{"formula": "monoclinic MgAgCl3", "sg": "P21/m", "case": "(010) surface plane, 13.0-Å-thick slab", "xc": "DFT (PBEsol)", "mean distance to the nearest neighbour [Å]": 2.418, "distance between the film's outermost nuclei [Å]": 11.92, "shortest distance between two atoms [Å]": 2.319}
{"formula": "tetragonal AgAl8", "sg": "I4/mmm", "case": "(110) surface plane, 12.1-Å-thick slab", "xc": "r2SCAN meta-GGA", "mean distance to the nearest neighbour [Å]": 2.823, "distance between the film's outermost nuclei [Å]": 10.19, "shortest distance between two atoms [Å]": 2.810}
{"formula": "rhombohedral MgCu5", "sg": "R32", "case": "(10-10) surface plane, 3.9-Å-thick slab", "xc": "r2SCAN meta-GGA", "mean distance to the nearest neighbour [Å]": 2.448, "distance between the film's outermost nuclei [Å]": 3.185, "shortest distance between two atoms [Å]": 2.355}
{"formula": "Rh2Co", "case": "(0001) slab, thickness ≈ 13 Å, indexed as {111} in the underlying cubic cell, Ru substituted for the outermost Rh", "xc": "DFT (PBEsol)", "mean distance to the nearest neighbour [Å]": 2.541, "height between the outermost atoms [Å]": 10.33, "distance from a replaced site to the nearest atom of the rest of the film [Å]": 2.615}
{"formula": "NbMoCo4", "sg": "P-3m1", "case": "(10-10) surface, 12.1 Å film", "xc": "DFT (PBEsol)", "mean distance to the nearest neighbour [Å]": 2.398, "distance between the film's outermost nuclei [Å]": 10.90, "shortest distance between two atoms [Å]": 2.220}
{"formula": "orthorhombic NiAu2CuSn2", "sg": "Immm", "case": "(010) surface plane, 8.3-Å-thick slab", "xc": "r2SCAN meta-GGA", "mean distance to the nearest neighbour [Å]": 2.637, "distance between the film's outermost nuclei [Å]": 6.713, "shortest distance between two atoms [Å]": 2.596}
{"formula": "Ca5MgS6", "sg": "C2/m", "case": "(010) surface, 5.9 Å film", "xc": "HSE06 hybrid DFT", "mean distance to the nearest neighbour [Å]": 2.716, "distance between the film's outermost nuclei [Å]": 3.838, "shortest distance between two atoms [Å]": 2.692}
{"formula": "orthorhombic Ti6TaIn5", "sg": "Cmmm", "case": "(010) surface plane, 19.7-Å-thick slab", "xc": "r2SCAN meta-GGA", "mean distance to the nearest neighbour [Å]": 2.869, "distance between the film's outermost nuclei [Å]": 17.87, "shortest distance between two atoms [Å]": 2.716}
{"formula": "tetragonal nickel diselenide (NiSe2)", "sg": "I41/amd", "case": "(001) surface plane, 9.7-Å-thick slab", "xc": "r2SCAN meta-GGA", "mean distance to the nearest neighbour [Å]": 2.345, "distance between the film's outermost nuclei [Å]": 8.800, "shortest distance between two atoms [Å]": 2.318}
{"formula": "tetragonal YAg2Al2", "sg": "P4/nmm", "case": "(110) surface plane, 4.2-Å-thick slab", "xc": "r2SCAN meta-GGA", "mean distance to the nearest neighbour [Å]": 2.713, "distance between the film's outermost nuclei [Å]": 2.793, "shortest distance between two atoms [Å]": 2.593}
{"formula": "cubic V2MoCr", "sg": "Fm-3m", "case": "(110) surface plane, 8.4-Å-thick slab", "xc": "r2SCAN meta-GGA", "mean distance to the nearest neighbour [Å]": 2.492, "distance between the film's outermost nuclei [Å]": 6.376, "shortest distance between two atoms [Å]": 2.469}
{"formula": "tetragonal AlSnS2", "sg": "I4/mcm", "case": "(100) surface plane, 3.9-Å-thick slab", "xc": "r2SCAN meta-GGA", "mean distance to the nearest neighbour [Å]": 2.423, "distance between the film's outermost nuclei [Å]": 2.155, "shortest distance between two atoms [Å]": 2.279}